The band of the S-H stretch of SH bonded to Zn (one mode per cell) at the reacting site before the step S-H* + HfCl4 → S-HfCl3* + HCl on zinc-blende ZnS(110) slab bearing two intact H2S, one SH and one H for every three surface Zn atoms (computational cell 1.2 nm² in area) was studied in GGA-PBEsol, where its ω_harm equals 2581 cm^-1.
Within transition-state theory on r²SCAN+rVV10, the etch step (*N)2(*NH)TiF + HF(g) + H2O(g) → (*N)2TiF2···*NH2 + H2O(g) (HF adding across the Ti-N back bond (to *NH), with H2O as the proton's relay; Ti in place of the reacting Si atom) on β-Si3N4(0001) with NH2 and NH coverages of 6.0 and 6.0 nm⁻² (simulation box with 1.50 nm² in-plane area) (remark: this method missed its lab check on barriers; a lower path may exist) is found to have a log10 of the elementary-step rate constant in s⁻¹ from the adsorbed state at T = 25 °C of -2.5, a log10 of the elementary-step rate constant in s⁻¹ from the adsorbed state at T = 250 °C of 4.2 and a log10 of the elementary-step rate constant in s⁻¹ from the adsorbed state at T = 600 °C of 7.7.
Within harmonic transition-state theory on optB88-vdW//rev-vdW-DF2, the reaction H2* → 2 H* on Al-terminated θ-CuAl2(001) precovered with 4.8 N(CH3)2 per nm² (1.46 nm² cell) (remark: the same calculation in rev-vdW-DF2 missed its lab check on clean surfaces' barriers; the surface itself rearranges; the search may have missed a lower arrangement of the layer) is found to have a log10 of the rate constant of the forward reaction in s⁻¹ at 200 °C of 0.7, a log10 of the rate constant of the forward reaction in s⁻¹ at 300 °C of 2.3, a log10 of the rate constant of the forward reaction in s⁻¹ at 400 °C of 3.4, a log10(k_rev/s⁻¹) at 300 °C, per site at unit coverages of 4.4 and a log10 of the reactive uptake coefficient at 300 °C, excluding site blocking by the layer of -9.5.
Within optB88-vdW//rev-vdW-DF2, N2H4* → 2 NH2* on NH-precovered Rh(211) (9.4 NH/nm²) (slab area 1.07 × 10⁻¹⁴ cm² per cell) (remark: the same calculation in rev-vdW-DF2 missed its lab check on clean surfaces' barriers; the barrier may be too high, as the path starts above the reactants' lowest state; the layer rearranges into a higher form than its reference, and a lower one may exist) is found to have an activation energy (Ea) relative to the adsorbed reactant state of 0.89 eV, a reverse activation energy relative to the separately adsorbed products of 2.25 eV and a ΔΔE_TS (covered − clean, each vs. gas phase) of 1.56 eV.
Within LAK on r²SCAN geometries, a Ga atom (bonded to 4 O; 2.76 Å from the defect) at an O vacancy (charge +2; the missing O was bonded to 3 Ga; nearest metals Ga at 2.2 Å, Ga at 2.2 Å, Ga at 2.8 Å, Ga at 2.9 Å and Ga at 3.5 Å) in amorphous InGaO_x (In/Ga = 1/1) (remark: such values missed their lab check; a learned potential made the glass) is found to have a C_Q(⁷¹Ga) of 16.9 MHz.
gaseous Cr(CO)4(PMe3) (name: tetracarbonyl(trimethylphosphine)chromium) was studied in ωB97M-V without VV10//ωB97X-D3(BJ), where its total dipole moment equals 5.99 D.
Within rev-vdW-DF2 on r²SCAN+rVV10 geometries, one triplet O2 molecule in boron-doped amorphous silica (4 B per 15 Si, Si30B8O72 supercell) (most stable site in a single supercell, center 3.15 Å from the nearest unperturbed host atom, shortest guest–host distance d(O–O) = 3.18 Å) (remark: not checked against measurements; the glass is a bond-switching model; the search can miss sites where the gas takes an electron or reacts) is found to have an energy of solution from the gas phase (negative if energetically favourable) of -0.28 eV.
Within DD-PBE0 on HSE06 geometries, Zr-site Al adjacent to Zr-site Ta in m-zirconia (charge -1, spin 1/2, about C1 symmetry, nucleus: Zr with 7 O at 2.06 to 2.34 Å, 3.24 Å from the atom with the most spin) (remark: not checked against measurements) is found to have a quadrupolar coupling constant of ⁹¹Zr of 23.7 MHz.
A surface Ti atom (bonded to 5 N, and to N of the adsorbate; level with the adsorbate-free surface's top heavy atom; one of 3 alike) beside the adsorbed product of the step Ta(NtBu)(NEt2)3 → Ta(NtBu)(NEt2)2* + NEt2* on clean TiN(100) surface (adsorbate coverage of 0.86 per nm²) was studied in r²SCAN on r²SCAN+rVV10 geometries (remark: the product may have lower forms), where its Bader atomic charge q(Ti) in the electronic ground state equals 1.84 e, its Ti Bader charge (core-hole state, incl. hole charge) equals 1.46 e and its max–min spread in initial-state Ti 2p3/2 chemical shifts among like atoms equals 0.41 eV.
Within HSE06//r²SCAN+rVV10, the reaction H(surface) + HBr(g) → Br(surface) + H2(g) on Ge(111), with one H on each top Ge atom, after replacing 0.8 H per nm² by Br (1.25 nm² cell) (remark: r2SCAN+rVV10 missed its lab check on metals) is found to have a mean energy of reaction for building up this coverage from zero of -0.72 eV.
Within HSE06 hybrid DFT, Co on Si's site in 3C-SiC [F-43m] (3C polytype, charge -1, spin 2, about D2d symmetry, nucleus: Co with 4 C at 1.99 Å, part of the defect and with the most spin) (remark: not checked against measurements) is found to have a CQ(⁵⁹Co) of 185 MHz and a quadrupole asymmetry parameter of 0.00.
Within optB88-vdW//rev-vdW-DF2, SiH3N(CH3)2 adsorbed on Si-terminated PtSi(011) (axes b < a < c) precovered with 3.8 CH2CHCH2 per nm² (slab area 1.58 × 10⁻¹⁴ cm² per cell) (remark: the same calculation in rev-vdW-DF2 missed its lab check on clean surfaces) is found to have an E_ads (negative if bound) of -0.61 eV.
Within HSE06-D3(BJ) on r²SCAN+rVV10 geometries, a parallel bilayer of CdI2-type ZnBr2 on SnSe2 in AbC AbC stacking (sites lettered from the bottom, anions in capitals, strained to a common lattice) (remark: not checked against measurements) is found to have a potential step ΔV (upper minus lower vacuum) of 80.3 mV.
Within r2SCAN meta-GGA, a Zn atom (bonded to 4 O; to 5 O without the defect; 2.27 Å from the defect) at an O vacancy holding one H (charge -1; as H on metal; the missing O was bonded to 2 Ga and 2 Zn; nearest metals Zn at 1.3 Å, Ga at 1.9 Å, Ga at 2.4 Å, Zn at 2.5 Å and Zn at 2.9 Å) in amorphous InGaZnO_x (In/Ga/Zn molar ratio 1/1/4) (remark: such values missed their lab check; a learned potential made the glass; metals trap two of the electrons, and in HSE06 such forms are almost never as stable as charge +1) is found to have a C_Q (e²qQ/h) of ⁶⁷Zn of 14.0 MHz and a η (EFG) of 0.56.
Within HSE06 ΔSCF on r²SCAN+rVV10 geometries, a surface Al atom (bonded to 3 O, and to Br of the adsorbate; 0.1 Å below the adsorbate-free surface's top heavy atom) beside reacted HBr (split into Br (on Al) and H (on O)) on bare amorphous Al2O3 (coverage 0.90 per nm²) (remark: its lab check passed, but had no case like this; one small patch, and a learned potential made the glass; other products may be lower) is found to have an Al 2p3/2 core-level shift with respect to the substrate line of -0.10 eV.
Ni(iPr-dad)2 adsorbed on Ni/Si-terminated NiSi(111) precovered with 7.8 Ni per nm² (1.54 nm² cell, iPr-dad: 1,4-diisopropyl-1,4-diazabutadiene) was studied in rev-vdW-DF2, where its length of the Ni–C bond in the adsorbed state equals 1.98 Å.
Within r2SCAN meta-GGA, La-site Al adjacent to La-site Hf in A-lanthanum oxide (charge state -1) (remark: such values missed their lab check) is found to have an O 1s binding energy shift relative to defect-free bulk in the initial-state approximation (single atom 1.3 Å from the defect centre) of 0.26 eV, an O 1s binding energy shift relative to defect-free bulk in the initial-state approximation (single atom 1.4 Å from the defect centre) of 0.21 eV, an initial-state O 1s core-level binding-energy shift relative to the perfect crystal, averaged over 2 atoms 2.7 Å from the defect center of 0.21 eV, an initial-state O 1s core-level binding-energy shift relative to the perfect crystal, averaged over 2 atoms 2.9 Å from the defect center of 0.08 eV, an O 1s binding energy shift relative to defect-free bulk in the initial-state approximation (single atom 3.6 Å from the defect centre) of 0.42 eV and an initial-state O 1s core-level binding-energy shift relative to the perfect crystal, averaged over 2 atoms 3.7 Å from the defect center of -0.29 eV.
Within LDA on r²SCAN+rVV10 geometries, ferroelectric orthorhombic (Pca2_1) Hf0.5Zr0.5O2(001) sandwiched between RuAl(110) electrodes under short-circuit conditions (N = 8 cation planes, ordered alloy, CsCl-type RuAl electrodes strained to the film, abrupt, single domain, P zero in cubic fluorite, 1/2 extra F per outermost cation at the top interface, P pointing away from the bottom interface) (remark: not checked against measurements) is found to have an out-of-plane electric field in the film (negative when opposite to the polarization) of 2.6 MV/cm.
CH3CH(CH3)NH2 adsorbed on the Co/Si-terminated CoSi2(110) surface was studied in detailed balance with unit sticking on optB88-vdW//rev-vdW-DF2 (remark: the same calculation in rev-vdW-DF2 missed its lab check on binding energies), where its log10 of the thermal desorption rate constant k_des in s⁻¹ at 200 °C equals 3.7, its log10 of the thermal desorption rate constant k_des in s⁻¹ at 300 °C equals 6.0 and its log10 of the thermal desorption rate constant k_des in s⁻¹ at 400 °C equals 7.6.
interstitial O near SiO2 on polar Al0.25Ga0.75N faces (5.1 Å into the Al0.25Ga0.75N from interface 2, the N face, (000-1), of Al0.25Ga0.75N against SiO2, bonded to 2 Al + 2 Ga at charge +2, bonded to 3 Al at charge -2) was studied in HISS (remark: one site in one model; not converged with the cell's size; the same calculation in HSE06 missed its lab check), where its effective Hubbard correlation energy U of the defect at charge -1 equals -1.04 eV.
Within ωB97M-V/SMD//B3LYP-D4, Si(OH)3-Si(OH)3 as a silicon cluster model, Si-Si bond oxidized by HO2⁻(aq) (3 additional explicit water molecules, 1 M etchant, stepwise oxidation, alternative to the lowest pathway found) (remark: this method missed its lab check) is found to have a ΔG‡ at 25 °C (maximum rise in G from the reactants or any prior minimum) of 29.7 kJ/mol.
Within r2SCAN meta-GGA, Re migration by the vacancy mechanism in ZrSi2 [Cmcm] (on Zr's site, paired with a vacancy of Zr, axes c < a < b) (remark: not checked against measurements; an upper bound; activation energies built on it missed their lab check) is found to have a migration energy along [100] of 4.01 eV, an upper bound on Em for in-plane migration in (010) of 4.32 eV and an E_saddle,max (solute hops) − E_min (solute–vacancy pair) of 3.48 eV.
Within RPBE on r²SCAN geometries, Ag interstitial in a-Ni55W45 (largest interstitial voids as initial sites, relaxed, arithmetic mean over sites) (remark: not checked against measurements; a learned potential made the glass; other atoms move most in some hops) is found to have an E_sol at the saddle point of the easiest hop, referenced to bulk Ag of 3.16 eV.
Within r2SCAN meta-GGA, a near-interface Si dangling bond backed by three O at the nitrided SiO2/Si0.75Ge0.25(110) interface, Si0.75Ge0.25(110) strained to Si (6.1 Å into the amorphous SiO2 from interface 1, total charge 0, reaction: Si• + H2O → Si-OH + H) (remark: one path at one site in one model; the bonds that change differ from those named; only one step of a longer route, starting from an intermediate; the products have a lower arrangement; not checked against measurements) is found to have a reverse barrier of 0.73 eV.
Within r2SCAN meta-GGA, an O atom (bonded to 4 Zn at 1.87 to 2.12 Å) in amorphous Ga-Zn oxide (Ga:Zn = 1:5) (defect-free, quenched sample 6) (remark: such values missed their lab check; a learned potential made the glass) is found to have a nuclear quadrupole coupling constant C_Q of ¹⁷O of 2.52 MHz and a η (EFG) of 0.75.
An O atom (bonded to 2 In and 2 Ga; 2.95 Å from the defect) at interstitial H (charge +1; as a hydroxyl; nearest metals Ga at 2.4 Å, Ga at 2.6 Å, Ga at 2.7 Å, In at 2.8 Å and In at 2.9 Å) in amorphous InGaO_x (In/Ga = 1/5) was studied in LAK on r²SCAN geometries (remark: such values missed their lab check; a learned potential made the glass; the sign means little, as η is near 1), where its nuclear quadrupole coupling constant C_Q of ¹⁷O equals -1.93 MHz.
*CHNH → *CNH + *H on the Al/Ru-terminated RuAl(110) facet was studied in harmonic transition-state theory on optB88-vdW//rev-vdW-DF2 (remark: the same calculation in rev-vdW-DF2 missed its lab check on barriers), where its log10 of the rate constant of the forward reaction in s⁻¹ at 200 °C equals 7.2, its log10 of the rate constant of the forward reaction in s⁻¹ at 300 °C equals 8.6, its log10 of the rate constant of the forward reaction in s⁻¹ at 400 °C equals 9.5 and its log10(k_rev/s⁻¹) at 300 °C, per site at unit coverages equals 6.6.
Within ωB97X-D3(BJ), the gas-phase ligand-exchange reaction V(N(CH3)2)4 + SiH2Cl2 → V(N(CH3)2)3Cl + SiH2ClN(CH3)2 is found to have a V–Cl internuclear separation for the new bond in the first-listed product of 2.23 Å, a Mayer bond order of the first product's new vanadium–chlorine bond of 0.97, a q_Hirshfeld(V) in product 1 of 0.40 e, a new Si–N bond length in the second product of 1.70 Å, a Mayer bond order of the second product's new silicon–nitrogen bond of 1.21 and a charge on the silicon centre in the second product by Hirshfeld partitioning of 0.36 e.
Within ωB97M-V//ωB97X-D3(BJ), gaseous V(NtBu)I2 (name: (tert-butylimido)diiodovanadium) (remark: not checked against measurements) is found to have an adiabatic EA of 2.74 eV.
Within r²SCAN+rVV10, O-deficient orthorhombic Pca2_1 HfO2 with uncompensated vacancies on 1.56% of the O sites ((001) film, 0% biaxial strain, Hf32O63 supercell, uniform switching with polar and spacer layers exchanging roles) (remark: this method missed its lab check; real films switch at far lower fields) is found to have an Ec,int from the path's maximum slope, forward direction of 19.4 MV/cm and an Ec,int from the path's maximum slope, backward direction of 17.2 MV/cm.
A Zn atom (with a share of the trapped electrons; neighbours O at 1.96, 2.10 and 2.13 Å; nearest metal Ga at 2.59 Å; 1.66 Å from the defect) at an O vacancy (charge 0; the missing O was bonded to 2 Ga and 1 Zn; nearest metals Ga at 1.6 Å, Zn at 1.7 Å, Ga at 2.8 Å, Zn at 3.0 Å and Ga at 3.2 Å) in amorphous Ga-Zn oxide (Ga:Zn = 1:1) was studied in HSE06 ΔSCF on r²SCAN geometries (remark: not checked against measurements; a learned potential made the glass), where its Zn 2p core-level binding energy shift relative to the Zn average in the defect-free film equals -0.01 eV.
Within transition-state theory with Eckart tunneling on PBE0-D3(BJ)//ωB97X-D3(BJ), InH2F + SiH4 → InH3 + SiH3F (gas-phase ligand exchange) (remark: not checked against measurements; overstated, as the saddle lies below the reactants) is found to have a common logarithm of the high-pressure limiting rate coefficient in cm³ molecule⁻¹ s⁻¹ at 100 °C of -13.3, a common logarithm of the high-pressure limiting rate coefficient in cm³ molecule⁻¹ s⁻¹ at 200 °C of -13.2, a common logarithm of the high-pressure limiting rate coefficient in cm³ molecule⁻¹ s⁻¹ at 300 °C of -13.0 and a common logarithm of the high-pressure limiting rate coefficient in cm³ molecule⁻¹ s⁻¹ at 400 °C of -12.9.